DFT results

Crystal  Symmetry  System  Functional  Remark  Result
free-standing (001) slab of monoclinic (P21/c) HfO$_{2}$ with 6 cation layers  -  2×1 supercell, non-passivated, 1 Mg_Hf and 1 V_O in each 53 Å² cell, dopants placed in the outermost cation layer  one-shot HSE06 on r²SCAN+rVV10 orbitals and geometries  not checked against measurements; the k-mesh can miss a band edge  ionization energy (IE) on the side nearer the dopant atoms 7.62 eV; ionisation potential of the surface furthest from the dopants 8.17 eV; electron affinity (EA) at the face closest to the dopants 2.24 eV; electron affinity E$_{ea}$ of the film face away from the dopants 2.78 eV; calculated band gap E$_{g}$ (counting any surface states) 5.39 eV
ZnInGaO$_{4}$  R3m  barium at the indium position (Ba$_{In}$), modeled as ordered, 1 x 10^20 defects per cm^3 of charge -1, ignoring phonon scattering by free carriers, mean over all directions  HSE06 (partly with r²SCAN force constants) + T-matrix and Boltzmann transport  the same calculation in r2SCAN missed its lab check on dopants that give free carriers; the defect's scattering is probably a little low; the real, disordered material conducts heat much less well  lattice thermal conductivity at room temperature with a boundary scattering length of 20 nm 5.24 W m-1 K-1; lattice thermal conductivity at room temperature with a boundary scattering length of 100 nm 8.86 W m-1 K-1; lattice thermal conductivity at room temperature with a boundary scattering length of 1000 nm 14.1 W m-1 K-1
polar orthorhombic (Pca21) Hf0.5Zr0.5O2 with La on 9.38% of the cation sites and V on 9.38% of the cation sites  -  stress-free, one quasi-random Hf13Zr13La3V3O64 cell, single domain, axis 1 the long one and 3 along the polarization as counted from fluorite  DFT (LDA)  not checked against measurements; uncertain, as one strain is very soft  piezoelectric strain constant d$_{31}$ -15.3 pm/V; piezoelectric strain constant d$_{32}$ -5.6 pm/V; piezoelectric strain constant d$_{15}$ -8.8 pm/V; piezoelectric strain constant d$_{24}$ 17.2 pm/V
HfZrO4  Pc  Si on Hf's site next to W on Hf's site, polar orthorhombic phase, Hf and Zr in alternate (001) planes, charge +1, spin 1/2, about C1 symmetry, nucleus: O with 1 W at 2.08 Å and 2 Zr at 2.11 to 2.17 Å, 2.08 Å from the atom with the most spin  PBEsol on HSE06 geometries  -  ¹⁷O A$_{iso}$ 0.40 MHz; ¹⁷O anisotropic HFCC A$_{aniso}$ (A∥ = A$_{iso}$ + 2A_aniso) -5.55 MHz; C$_{Q}$(¹⁷O) -1.52 MHz; Voronoi atomic spin population ρ 0.044 electrons
GaAl$_{3}$P$_{4}$  P-43m  zinc at the gallium position (Zn$_{Ga}$), atomically ordered alloy, each species in equilibrium with its pure elemental phase  r²SCAN with HSE06 band edges  not checked against measurements  defect formation energy with E$_{F}$ halfway between the VBM and CBM 0.65 eV; energetically most favorable charge state, Fermi level halfway between VBM and CBM -1 e
ZrO$_{2}$:(Sc,Mo) in the polar Pca2₁ phase, on 6.25% and 3.12% of cation sites respectively  -  σ = 0, Zr$_{29}$Sc$_{2}$MoO$_{64}$ SQS (one configuration), lowest path found for P reversal of 32 f.u., no constraint on the path  r²SCAN+rVV10  not checked against measurements  ferroelectric switching barrier 30.2 meV per formula unit
amorphous Ga-Zn-O with Ga:Zn = 1:2  -  O atom (bonded to 1 Ga and 3 Zn at 1.91 to 2.21 Å), pristine structure from quench run 5  HSE06 on r²SCAN geometries  such values missed their lab check; a learned potential made the glass  C_Q (e²qQ/h) of ¹⁷O 3.52 MHz
cubic Sc2O3  Ia-3  N on O's site next to a vacancy of Sc, charge +4, C1 symmetry, local vibrational mode: the highest of 5 found about its light atoms  DFT-r2SCAN  -  fraction of the mode's kinetic energy localized on the defect's N atom 0.71; fraction of the mode's kinetic energy on one O atom 1.23 Å from the defect N atom 0.20; fraction of the mode's kinetic energy on one O atom 1.25 Å from the defect N atom 0.08; vibration angle of the defect's N atom from a ⟨110⟩ direction 20 degrees
4H-SiC  -  complex formed by scandium at the silicon position and a native carbon interstitial (Sc$_{Si}$–C$_{i}$), at the k site of Si, total magnetic moment 0 μ_B for q = +1 and 1 μ_B for q = 0  HSE06 + one-dimensional multiphonon theory  from an extrapolated curve; other routes probably dominate; such values missed their lab check badly, and real capture can be far faster  σ$_{n}$ (direct multiphonon, 300 K, q = +1) 6.8e-17 cm²; σ$_{n}$ (direct multiphonon, 150 K, q = +1) 4.9e-17 cm²; σ$_{n}$ (direct multiphonon, 450 K, q = +1) 1.3e-16 cm²; electron capture coefficient C$_{n}$ at room temperature by direct multiphonon capture, initial charge state +1 1.3e-09 cm³/s; thermal activation energy of σ$_{n}$ near 300 K, electron capture at q = +1 0.03 eV
bare Pd(111) surface  -  Al atom (in C2H6Al; bonded to 2 C, and to 3 Pd of the surface) of the adsorbed product of the step AlMe3 → AlMe2* + Me*, surface coverage 0.95 nm⁻²  r²SCAN on r²SCAN+rVV10 geometries  the product may have lower forms  Bader effective charge of aluminum in the ground state 2.11 e; Q$_{Bader}$ of Al (final state, incl. core-hole charge) 1.50 e; Bader electrons gained by the adsorbate upon core-hole creation (overestimates the charge transfer) 1.42
amorphous mixed oxide of indium, gallium and zinc in the atomic proportions 1:1:4  -  O atom (of a hydroxyl; neighbours Zn at 1.97 Å (which has 5 O), Zn at 2.07 Å (5 O), Zn at 2.09 Å (5 O); H at 0.970 Å; 0.97 Å from the defect) at interstitial H (charge +1; as a hydroxyl; nearest metals Zn at 2.4 Å, Zn at 2.4 Å, Zn at 2.5 Å, Zn at 2.7 Å and In at 2.7 Å)  LAK with a full core hole on r²SCAN geometries  such values missed their lab check; a learned potential made the glass  ΔE$_{onset}$ (O K-edge XAS, relative to the same atom without the defect) 1.91 eV; shift in the center of gravity of the O K-edge absorption relative to the same atom without the defect 0.76 eV
the gas-phase ligand exchange WH2F4 + BH3 → WH3F3 + BH2F  -  -  ωB97X-D3(BJ)  -  new W–H bond length in the first product 1.72 angstrom; Mayer bond order of the new W-H bond in the first product 0.82; Hirshfeld charge of W in the first product 0.69 e; new B–F bond length in the second product 1.32 angstrom; Mayer bond order of the second product's new boron–fluorine bond 1.21; q$_{Hirshfeld}$(B) in product 2 0.26 e
alpha-Al2O3  R-3c  Hf on Al's site next to Hf on Al's site, charge -2, atom: Hf with 6 O at 2.02 to 2.27 Å, part of the defect  DFT-r2SCAN  -  ground-state partial charge on hafnium from Bader analysis 1.82 e
bond scission in Al(CH$_{3}$)$_{3}$* to give Al(CH$_{3}$)$_{2}$* and CH$_{3}$* on Al-terminated Al$_{3}$Ta(110) with a pre-existing Ta adlayer of 17.9 atoms per nm²  -  slab cell with a surface area of 1.4 nm²  RPBE//rev-vdW-DF2  no saddle, as the path falls straight to the products  energy at the proposed path's maximum minus that of the non-interacting adsorbed products 1.13 eV; E$_{a}$,app along the proposed path (gas-phase reactant as reference) -1.54 eV
the gas-phase abstraction Ir(cod)Cp + OH → Ir(cyclo[CH2CH2CHCHCH2CHCHCH])Cp + H2O  -  cod: 1,5-cyclooctadiene  ωB97X-D3(BJ)  -  d(C-H) for the reacting bond of reactant 1 1.10 angstrom; Mayer bond order of the first reactant's reacting carbon–hydrogen bond 0.93; Ir partial charge in the first reactant (Hirshfeld scheme) 0.19 e; Hirshfeld partial charge on C at the reaction center of the first reactant -0.08 e
amorphous Ga-Zn-O with Ga:Zn = 2:1  -  O atom (bonded to 1 Ga and 2 Zn at 1.84 to 1.95 Å), pristine structure from quench run 4  HSE06 on r²SCAN geometries  such values missed their lab check; a learned potential made the glass  C_Q (e²qQ/h) of ¹⁷O 5.43 MHz
α-cristobalite SiO2(101) with 4.9 NH2 per nm²  -  etch step (*O)2SiF2 + HF(g) + NH3(g) → (*O)SiF3 + *OH + NH3(g) (HF breaking the Si-O back bond, with NH3 as the proton's relay; once the site has reacted with 1 HF), 1.63 nm² cell  r²SCAN+rVV10  the saddle covers only part of the step; the surface is metastable, as it has a lower form; charges from the smooth valence density  partial charge (Bader) on the reacting silicon at the transition state 3.28 e; partial charge (Bader) on the reacting oxygen at the transition state -1.62 e; partial charge (Bader) on the reacting fluorine at the transition state -0.81 e; partial charge (Bader) on the reacting nitrogen at the transition state -1.30 e
amorphous In-Ga-O with In:Ga = 2:1  -  O atom (bonded to 4 In; 3.54 Å from the defect) at an O vacancy (charge +2; the missing O was bonded to 2 In and 1 Ga; nearest metals In at 2.2 Å, In at 2.2 Å, Ga at 2.9 Å, In at 3.1 Å and Ga at 3.2 Å)  DFT-r2SCAN  such values missed their lab check; a learned potential made the glass  C_Q (e²qQ/h) of ¹⁷O 3.04 MHz; η (EFG) 0.41
amorphous mixed oxide of indium, gallium and zinc in the atomic proportions 1:4:1  -  O atom (bonded to 1 In and 2 Ga; 3.28 Å from the defect) at an O vacancy (charge +2; the missing O was bonded to 1 Ga and 2 Zn; nearest metals Ga at 2.2 Å, Zn at 2.4 Å, Zn at 2.6 Å, Ga at 3.2 Å and Ga at 3.5 Å)  DFT-r2SCAN  such values missed their lab check; a learned potential made the glass; includes a lasting rearrangement of the glass  C_Q (e²qQ/h) of ¹⁷O 5.97 MHz; η (EFG) 0.10
Zn4SeS3  P-43m  W on Zn's site, an ordered alloy  DD-RSH-CAM  spin-orbit coupling matters here, and is left out; less sure for a partly filled d or f shell; a charge may not be stable  charge-state transition level (2+/3+) referenced to the VBM 0.03 eV; charge-state transition level (2+/3+) under the CBM 3.67 eV; charge-state transition level (2-/1-) referenced to the VBM 3.70 eV; charge-state transition level (2-/1-) under the CBM 0.00 eV
bare Mo(110)  -  band of the torsion of CH3 bonded to three Mo (one mode per cell) at the reacting site after the step GaMe3 → GaMe2* + Me*, 1.1 nm² cell  rev-vdW-DF2  such values missed their lab check in r2SCAN+rVV10; the product may have lower forms  harmonic frequency 438 cm-1
SiH$_{3}$CH$_{3}$(ads) → CH$_{3}$(ads) + SiH$_{3}$(ads) on Si-terminated TiSi$_{2}$(111) (C54 phase) precovered with 8.8×10¹⁴ Si atoms/cm²  -  slab cell with a surface area of 1.36 nm²  harmonic transition-state theory on RPBE//rev-vdW-DF2  the reactant is unbound in this method, so this means little  log10 k$_{fwd}$ (s⁻¹) at 200 °C -7.7; log10 k$_{fwd}$ (s⁻¹) at 300 °C -4.4; log10 k$_{fwd}$ (s⁻¹) at 400 °C -2.0
monoclinic HfO$_{2}$  -  complex formed by niobium at the hafnium position and silicon at the hafnium position (Nb$_{Hf}$–Si$_{Hf}$), spin-polarized, total moment 1 μB at charge state 0 and 2 μB at charge state -1, not the lowest-energy structure but a metastable one at charge state -1  DD-r²SCAN  the host also self-traps holes; such values missed their lab check  vertical emission energy for radiative hole capture at charge state -1 4.41 eV; vertical optical transition energy for hole ionization at q = 0 6.29 eV
amorphous mixed oxide of indium, gallium and zinc in the atomic proportions 3:1:1  -  O atom (bonded to 3 In; 3.79 Å from the defect) at interstitial H (charge -1; as a hydroxyl; nearest metals In at 2.7 Å, In at 2.7 Å, In at 2.7 Å, In at 2.8 Å and Ga at 3.1 Å)  HSE06 on r²SCAN geometries  such values missed their lab check; a learned potential made the glass; metals trap two of the electrons, and in HSE06 such forms are almost never as stable as charge +1; includes a lasting rearrangement of the glass  C_Q (e²qQ/h) of ¹⁷O 6.17 MHz